We ran RPBE on rescaled r2SCAN geometries on (111) cleavage through a layer of substitutional Mg on Rh sites in rhodium (space group Fm-3m, No. 225) (Γ_Mg = 4.0 nm⁻² (1 per 4 primitive 2D cells), cell charge q = 0, cleaved between atomic planes spaced by 2.19 Å) (remark: not checked against measurements; may be of another magnetic state) and found that its change in the rigid work of separation per Mg atom (from the pure crystal's) is -0.22 eV, its peak traction (in rigid separation, estimated at r2SCAN's peak opening) is 27.5 GPa and its relative change in the peak traction (from the pure crystal's, estimated at r2SCAN's peak opening) is -7.7 %.